Simulation summary

tetragonal Cr$_{3}$GeN [P$\bar{4}$2$_{1}$m, tetragonal], j: 0.35, double counting: fixed, kelvin: 600; PBEsol+DMFT at 600 K with J = 0.35 eV and a fixed double counting, paramagnetic; DMFT gap in the paramagnetic phase: 0.0 eV; correlation-induced mass enhancement calculated with DMFT: 1.40; DMFT Sommerfeld coefficient C$_{el}$/T per formula unit: 21.3 mJ/(mol K²); max. long-lived local moment m$_{z}$ (DMFT, PM phase): 0.30 Bohr magnetons; largest equal-time local moment ⟨m_z²⟩^(1/2) from dynamical mean-field theory (DMFT): 1.84 Bohr magnetons
monoclinic tantalum niobium carbide (Ta$_{2}$NbC$_{2}$) [C2/c, monoclinic]; PBEsol+DMFT at 600 K with a fixed double counting, paramagnetic; DMFT gap in the paramagnetic phase: 0.0 eV; correlation-induced mass enhancement calculated with DMFT: 1.03; DMFT Sommerfeld coefficient C$_{el}$/T per formula unit: 4.1 mJ/(mol K²); DMFT instantaneous local magnetic moment: 1.681 Bohr magnetons; long-lived local magnetic moment (DMFT): 0.06 Bohr magnetons
orthorhombic magnesium vanadium oxide (MgVO$_{3}$) [Cmcm, orthorhombic], u: 9.0, double counting: following, kelvin: 600; r2SCAN+DMFT at 600 K with U = 9 eV, paramagnetic; DMFT gap in the paramagnetic phase: 1.8 eV; max. long-lived local moment m$_{z}$ (DMFT, PM phase): 1.01 Bohr magnetons; largest equal-time local moment ⟨m_z²⟩^(1/2) from dynamical mean-field theory (DMFT): 1.55 Bohr magnetons
orthorhombic LaMn$_{2}$GeN [Cmcm, orthorhombic]; r2SCAN+DMFT at 600 K with a fixed double counting, paramagnetic; DMFT gap in the paramagnetic phase: 0.0 eV; largest equal-time local moment ⟨m_z²⟩^(1/2) from dynamical mean-field theory (DMFT): 3.39 Bohr magnetons; max. long-lived local moment m$_{z}$ (DMFT, PM phase): 3.09 Bohr magnetons
zircon-type LuCrO$_{4}$, u: 10.0, double counting: following, kelvin: 600; r2SCAN+DMFT at 600 K with U = 10 eV, paramagnetic; DMFT gap in the paramagnetic phase: 0.0 eV; largest equal-time local moment ⟨m_z²⟩^(1/2) from dynamical mean-field theory (DMFT): 1.79 Bohr magnetons
hexagonal manganese cobalt silicide (Mn$_{2}$Co$_{3}$Si) [P6$_{3}$/mmc, hexagonal], double counting: fixed, bands: pbesol, kelvin: 600; PBEsol+DMFT at 600 K with a fixed double counting, paramagnetic; DMFT gap in the paramagnetic phase: 0.0 eV; long-lived local magnetic moment (DMFT): 3.47 Bohr magnetons; largest equal-time local moment ⟨m_z²⟩^(1/2) from dynamical mean-field theory (DMFT): 3.65 Bohr magnetons
tetragonal lanthanum cobalt antimonide (LaCoSb$_{2}$) [P4/nmm, tetragonal], double counting: fixed, bands: r2scan, kelvin: 600; r2SCAN+DMFT at 600 K with no U on the anions and a fixed double counting, paramagnetic; DMFT gap in the paramagnetic phase: 0.0 eV; largest equal-time local moment ⟨m_z²⟩^(1/2) from dynamical mean-field theory (DMFT): 1.494 Bohr magnetons
monoclinic intermetallic La$_{8}$CoNi$_{2}$ [C2/m, monoclinic]; r2SCAN+DMFT at 600 K with a fixed double counting, paramagnetic; DMFT gap in the paramagnetic phase: 0.0 eV; correlation-induced mass enhancement calculated with DMFT: 1.00; DMFT Sommerfeld coefficient C$_{el}$/T per formula unit: 21.3 mJ/(mol K²); largest equal-time local moment ⟨m_z²⟩^(1/2) from dynamical mean-field theory (DMFT): 1.36 Bohr magnetons; max. long-lived local moment m$_{z}$ (DMFT, PM phase): 0.10 Bohr magnetons